First-principles data

r²SCAN run on YIr2In7 (I4/mmm, tetragonal) finished: In 5p electron count per atom (filled states) = 1.9, EF-referenced center of mass of the occupied In 5p partial DOS = -3.31 eV